| formula | space group | method | mean bond length between the Pd site and its 6 nearest neighbours [Å] |
|---|---|---|---|
| Pd2Ge2TeSe | P21 | DFT (r2SCAN) | 2.588 |
| PdPtBi$_2$O$_8$ | #10 | DFT (PBEsol) | 2.036 |
| TiCo$_2$PdSi$_4$ | #6 | DFT (PBEsol) | 2.554 |